Simulation summary

Within r²SCAN+rVV10, the band of the symmetric Si-O stretch of O bonded to Ga and Si (mixed with the Ga-O stretch of O bonded to Ga and Si; one mode per cell) at the reacting site after the step O-H* + O-SiH2(NEt2)* → (O)2SiH2* + HNEt2 (earlier: SiH2(NEt2)2 binds at O-H and loses NEt2 as HNEt2) on a-InGaZnO₄ (6.9 OH/nm²) (in-plane cell area of 1.2 nm²) (remark: not checked against measurements; one small patch, and a learned potential made the glass; the product may have lower forms) is found to have a surface-normal component of the infrared intensity per cell of 57 km/mol.
Within PBE0-D3(BJ) on r²SCAN+rVV10 geometries, the reaction P=O + HCl → P(Cl)-OH of one molecule with one P=O bond in BPSG (Si₂₈B₆P₄O₇₅ model, Si:B:P = 14:3:2) (at one typical double bond, 1.45 Å long, between O bonded to 1 P in all and the attacked P, whose O ligands lie at 1.45, 1.56, 1.56 and 1.58 Å) (remark: the glass is a bond-switching model) is found to have a computed E_LUMO − E_HOMO at Γ for the starting cell without the molecule of 7.73 eV, a computed band gap E_g of the simulation cell (Γ point, pre-reactive complex) of 7.74 eV, a computed HOMO–LUMO gap of the transition-state cell at Γ of 6.56 eV and a computed Γ-point band gap of the product supercell of 7.10 eV.
Within r²SCAN with HSE06 band edges, a P interstitial defect in tetragonal ZrSiO₄ (No. 141) (remark: a lower state may be missing; such peaks were too low in GaN) is found to have an emission peak energy for radiative hole capture in charge state -1 of 2.64 eV.
The band of the bend of CH bonded to two C and Hf (the 6th highest in wavenumber of 7 such; one mode per cell) at the reacting site after the step O-H* + Hf(MeCp)2Me(OMe) → O-Hf(MeCp)Me(OMe)* + MeCpH on α-cristobalite SiO₂(101) with a single-silanol density of 4.9 nm⁻² (in-plane cell area of 1.6 nm²) was studied in PBEsol (remark: not checked against measurements; the product may have lower forms; rough, from few k-points), where its in-plane infrared intensity I_x + I_y per cell equals 11 km/mol.
Within ωB97M-V/SMD//B3LYP-D4, TS1 for Mo–O cleavage by H₃PO₄ in the MoO₃ cluster model MoO₂(OH)-OMoO₂OH in aqueous solution (3 further explicit waters, etchant at 1 mol/L, a path on which the metal first binds the new group; at this point: Mo-O forms and H transfer) is found to have a WBI(Mo–O_leaving) of 0.53, a net atomic charge of the molybdenum centre from intrinsic atomic orbitals of 1.88 e, an IAO atomic charge on the departing O atom of -0.79 e and a forming-bond Mo–O Wiberg index of 0.11.
Within LAK ΔSCF on r²SCAN geometries, a Ga atom (neighbours O at 1.84, 1.85 and 1.87 Å; H at 1.64 Å; nearest metal Zn at 2.98 Å; 1.64 Å from the defect) at an O vacancy holding one H (charge +1; as H on metal; the missing O was bonded to 1 In, 1 Ga and 2 Zn; nearest metals Ga at 1.8 Å, Zn at 2.0 Å, In at 2.5 Å, Zn at 2.6 Å and Ga at 3.2 Å) in amorphous In-Ga-Zn-O (In:Ga:Zn = 1:1:4) (remark: not checked against measurements; a learned potential made the glass; without the cell's charged background, about 0.2 eV higher per unit of positive charge) is found to have a core-electron binding energy shift ΔCEBE of Ga 2p from the Ga mean in the defect-free film of 0.39 eV.
Within HSE06, a substitutional Tc impurity in Si (μ_tot(q = 0) = 1 μB, μ_tot(q = -1) = 0 μB) (remark: such values missed their lab check) is found to have a luminescence band width at 0 K for capture of an electron by the defect with charge 0 of 0.12 eV and a PL band width W(0 K) for hole capture by the -1 state of 0.12 eV.
monoclinic (P21/c) Hf0.5Zr0.5O2 with S on 6.25% of the anion sites (stress-free, one quasi-random Hf16Zr16O60S4 cell) was studied in PBEsol (remark: not checked against measurements), where its ΔE relative to the polar Pca2_1 phase equals -67.6 meV per formula unit.
Within RPBE, B diffusion along the Σ5 (210)[001] symmetric tilt grain boundary in fcc Cu (remark: the same calculation in r2SCAN missed its lab check) is found to have a total activation energy for diffusion along [001] of 0.83 eV.
Within r²SCAN on HSE06 geometries, a Zn dopant on a Si site in 4H-SiC (4H polytype, charge -1, spin 1/2, on the hexagonal site of Si, about Cs symmetry, nucleus: C with 4 Si at 1.88 to 1.90 Å, 6.32 Å from the atom with the most spin, mean of 2 alike) is found to have a ∫(ρ↑ − ρ↓) dV over the atom's Voronoi cell of 0.025 electrons.
Within r2SCAN, a pair of substitutional magnesium (replacing ruthenium) and interstitial oxygen atoms in hexagonal Ru (No. 194) (96-site supercell, pair distance 1.84 Å, no shared host neighbors, O coordinated to 3 Ru) (remark: not checked against measurements) is found to have a binding energy (positive for attraction) of 0.866 eV.
the formation of PtHBrCl₂(CO) from PtCl₂(CO) and HBr by gas-phase oxidative addition was studied in transition-state theory with Eckart tunneling on PW6B95-D3(BJ)//ωB97X-D3(BJ) (remark: the same calculation in ωB97M-V missed its lab check on rates; overstated, as the saddle lies below the reactants; may be far slower at low pressure), where its log10 k_HPL at 100 °C (k in cm³/molecule/s) equals -12.8, its log10 k_HPL at 200 °C (k in cm³/molecule/s) equals -12.9, its log10 k_HPL at 300 °C (k in cm³/molecule/s) equals -12.9 and its log10 k_HPL at 400 °C (k in cm³/molecule/s) equals -12.9.
An O atom (bonded to 3 Ga; 2.92 Å from the defect) at an O vacancy (charge 0; the missing O was bonded to 1 In and 2 Ga; nearest metals Ga at 1.3 Å, Ga at 1.8 Å, In at 2.4 Å, Ga at 3.3 Å and Ga at 3.6 Å) in amorphous InGaO_x (In/Ga = 1/5) was studied in LAK on r²SCAN geometries (remark: such values missed their lab check; a learned potential made the glass), where its ¹⁷O NMR quadrupolar coupling parameter C_Q equals 5.38 MHz.
Within LAK on r²SCAN geometries, an O atom (bonded to 2 In and 2 Zn; 2.83 Å from the defect) at interstitial H (charge +1; as a hydroxyl; nearest metals In at 2.6 Å, In at 2.7 Å, In at 2.8 Å, Zn at 3.0 Å and In at 3.1 Å) in amorphous InZnO_x (In/Zn = 1/1) (remark: such values missed their lab check; a learned potential made the glass) is found to have a ¹⁷O NMR quadrupolar coupling parameter C_Q of -1.89 MHz.
Within r²SCAN+rVV10, a surface F atom (bonded to Al; 0.1 Å below the adsorbate-free surface's top heavy atom; one of 3 alike) beside intact adsorbed HBr on AlN(0001) with a 3:4 ratio of adsorbed F to top-layer Al (coverage = 1.00/nm2) (remark: the slab has an unscreened polarization field; at best metastable, as a reacted form is lower; a bond of the surface opens) is found to have a r(F-Al) of 1.66 Å.
A surface O atom (bonded to 2 Al, and to W of the adsorbate; accepting an H bond from O; level with the adsorbate-free surface's top heavy atom) beside the adsorbed product of the step O-H* + W(NtBu)2(NMe2)2 → O-W(NtBu)2(NMe2)* + HNMe2 on hydroxylated α-Al2O3(0001), with 15.3 bridging OH per nm² (coverage 0.73 per nm²) was studied in r²SCAN ΔSCF on r²SCAN+rVV10 geometries (remark: its lab check passed, but had no case like this; the product may have lower forms), where its binding energy E_b of the oxygen 1s level with respect to the vacuum level of the surface without adsorbates (calibrated to one measured line) equals 533.61 eV, its O 1s chemical shift referenced to the substrate's own O 1s line equals -0.63 eV, its O 1s initial-state shift vs. the substrate line equals -0.31 eV and its final-state contribution to the O 1s core-level shift relative to the substrate peak equals -0.32 eV.
Within detailed balance with unit sticking on rev-vdW-DF2, BH₂F_ads on rhodium (100) (remark: this method missed its lab check on binding energies; some starts fell apart, so it may be short-lived) is found to have a log10 of the rate constant for desorption in s⁻¹ at 200 °C of 12.9, a log10 of the rate constant for desorption in s⁻¹ at 300 °C of 12.9 and a log10 of the rate constant for desorption in s⁻¹ at 400 °C of 12.8.
An As dopant on a N site complexed with a Mn dopant on a Ga site in GaN (charge +2, spin 1, about C3v symmetry, nucleus: Ga with 3 N at 1.92 Å and 1 As at 2.32 Å, 3.8 Å from the atom with the most spin, mean of 3 alike) was studied in DD-PBE0 on HSE06 geometries (remark: the isotropic part lacks core polarization), where its isotropic hyperfine parameter a(⁶⁹Ga) equals 9.70 MHz and its b(⁶⁹Ga) (axial hf term, A∥ = a + 2b) equals 1.08 MHz.
Within LAK on r²SCAN geometries, an O atom (bonded to 2 In and 2 Zn at 1.99 to 2.21 Å) in amorphous In-Ga-Zn oxide (In:Ga:Zn = 2:1:1) (defect-free, quenched sample 8) (remark: such values missed their lab check; a learned potential made the glass) is found to have a ¹⁷O NMR quadrupolar coupling parameter C_Q of -2.12 MHz.
4H-SiC (P63mc) with Se on 1.56% of the Si sites (7.6×10²⁰ cm⁻³) (periodic array of neutral dopants, site beside 4 C (quasi-cubic), at the undoped r2SCAN lattice, site symmetry 3m, no spin-orbit coupling) was studied in r2SCAN (remark: not checked against measurements; another form is close in energy, and other methods may prefer it), where its dopant-induced VB edge shift (host-core reference) equals -0.026 eV, its spectral weight retained by the valence band edge equals 99 %, its Se character of the VBM equals 0.3 %, its doping-induced conduction band edge shift (aligned at the host cores) equals -0.117 eV, its spectral weight retained by the conduction band edge equals 77 % and its Se character of the CBM equals 10 %.
The reaction Si-O + HBr → Si-Br + H-O of one molecule with one Si-O bond in Si₄O₅N₂ glass (lowest value found among bonds of this type) was studied in PBE0-D3(BJ) on r²SCAN+rVV10 geometries (remark: barely checked against measurements; a learned potential made the glass; probably about 0.2 eV too low, to judge by coupled cluster on molecules), where its barrier height ΔE‡ relative to the infinitely separated molecule and glass equals -0.09 eV.
Within HSE06 on r²SCAN geometries, an In atom (bonded to 6 O; 3.36 Å from the defect) at an O vacancy holding one H (charge -1; as H on metal; the missing O was bonded to 4 In; nearest metals In at 2.0 Å, In at 2.0 Å, In at 2.5 Å, In at 2.5 Å and Zn at 3.4 Å) in amorphous In-Ga-Zn-O (In:Ga:Zn = 10:1:1) (remark: such values missed their lab check, which had only other elements; a learned potential made the glass; it may ionize in a larger cell; metals trap two of the electrons, and in HSE06 such forms are almost never as stable as charge +1) is found to have a ¹¹⁵In NQCC (C_Q) of -190 MHz.
Within r²SCAN-D4//ωB97X-D3(BJ), gaseous SbO2 (name: antimony dioxide) (remark: not checked against measurements; this method's vertical and adiabatic electronic energies are in an impossible order, so at least one is poor) is found to have an adiabatic electron affinity (EA_a) of 3.38 eV and a vertical detachment energy of the anion of 3.27 eV.
An In atom (bonded to 6 O; 3.33 Å from the defect) at interstitial H (charge -1; as H on metal; nearest metals In at 1.8 Å, Ga at 1.9 Å, Zn at 2.5 Å, Zn at 3.2 Å and In at 3.3 Å) in amorphous In-Ga-Zn-O (In:Ga:Zn = 2:1:3) was studied in HSE06 on r²SCAN geometries (remark: such values missed their lab check, which had only other elements; a learned potential made the glass; usually not the lowest form at this charge; includes a lasting rearrangement of the glass), where its ¹¹⁵In NQCC (C_Q) equals -202 MHz.
The etch step *Hf + *OH + HF(g) + H2O(g) → *Hf-F + H2O(g) + H2O(g) (HF turning OH into H2O, with H2O as the proton's relay) on aminated m-HfO₂(001) (3.8 bridging NH₂/nm², 3.8 bridging OH/nm²) (surface area of 1.06 nm² per cell) was studied in HSE06-D3(BJ)//r²SCAN+rVV10 (remark: not checked against measurements; a barrierless path may exist; other bonds change too; the path doesn't form the gaseous product; the surface is metastable, as it has a lower form), where its E_a,rev (from the adsorbed products) equals 0.90 eV.
the antipolar Pbca phase of Hf₀.₇₅Zr₀.₂₅O₂ with Ca substituted on 6.25% of the cation sites and 3.12% of the O sites vacant for charge compensation (fully relaxed, single Hf₂₃Zr₇Ca₂O₆₂ SQS) was studied in PBEsol (remark: not checked against measurements), where its ΔE relative to the polar Pca2_1 phase equals -18.9 meV per formula unit.
Within DD-PBE0 on HSE06 geometries, a Pt dopant on an In site in InP (charge +1, spin 1, about Cs symmetry, nucleus: In with 4 P at 2.55 to 2.60 Å, 4.13 Å from the atom with the most spin, mean of 2 alike) (remark: the ground state is unsure) is found to have a ∫(ρ↑ − ρ↓) dV over the atom's Voronoi cell of 0.024 electrons.
V_O + H near the interface of amorphous Al₂O₃ on beta-Ga₂O₃(2̄01) (at a depth of 1.4 Å in amorphous Al₂O₃ from interface 1) was studied in HSE06 (remark: one site in one model; the passivant doesn't stay bonded at the defect; its depth differs with its charge; this method missed its lab check), where its Fermi-level position of the +3/+1 charge-state crossover above the β-Ga₂O₃ VBM equals 3.20 eV.
an O vacancy near the o-HfO₂(100)/a-SiO₂ interface (5.0 Å into the amorphous SiO2 from interface 1, total charge 0, reaction: Si-Si + H2O → Si-OH + H-Si) was studied in HISS + transition-state theory with a kT/h prefactor (remark: one path at one site in one model; may include a change elsewhere in the stack; the start differs between HSE06 and r2SCAN; not checked against measurements), where its log10 of the ZPE-corrected forward rate constant in s⁻¹ at 125 °C equals -6.1 and its log10 of the ZPE-corrected forward rate constant in s⁻¹ at 400 °C equals 1.9.
the aqueous cleavage of the Si-O bond of SiF3-OPO(OH)2 (a cluster model of phosphosilicate glass) by H3PO4 (3 further explicit waters, etchant at 1 mol/L, associative path) was studied in ωB97M-V/SMD//B3LYP-D4 (remark: this method missed its lab check), where its electronic energy ΔE of the prereaction complex referenced to the free reactants equals -77.8 kJ/mol, its relative electronic energy of TS1 (Si–O bond forming, separated reactants = 0) equals -76.7 kJ/mol, its E_elec rel. to isolated reactants (INT, adduct) equals -106.3 kJ/mol, its ΔE_el(TS2, Si–O cleavage + 2 H transfers) vs. separated reactants equals -71.8 kJ/mol and its electronic energy of the product complex relative to the isolated reactants equals -101.5 kJ/mol.
Within r²SCAN-D4/SMD//B3LYP-D4 with no outer waters, the aqueous conversion of [Hf(C6H4O2)2(H2O)3] (distorted pentagonal bipyramidal, singlet, ligand bound by 4 phenolic O) to [Hf(C6H4O2)(C6H5O2)(OH)(H2O)3] (pentagonal bipyramidal, singlet, ligand bound by 3 phenolic O, protonated at phenolic O) (balanced by liquid water; ligand, in any protonation state: catecholate) (remark: not checked against measurements) is found to have a Gibbs energy change under standard-state conditions at 25 °C of 11.5 kJ/mol.
An In atom (with a share of the trapped electrons; neighbours O at 2.14, 2.27, 2.28, 2.37 and 2.38 Å; nearest metal Zn at 2.76 Å; 1.83 Å from the defect) at an O vacancy (charge 0; the missing O was bonded to 2 In and 2 Zn; nearest metals Zn at 1.6 Å, Zn at 1.8 Å, In at 1.8 Å, In at 2.5 Å and Zn at 3.7 Å) in amorphous In-Ga-Zn oxide (In:Ga:Zn = 3:1:1) was studied in HSE06 on r²SCAN geometries (remark: such values missed their lab check, which had only other elements; a learned potential made the glass), where its ¹¹⁵In NQCC (C_Q) equals 178 MHz and its η_Q equals 0.30.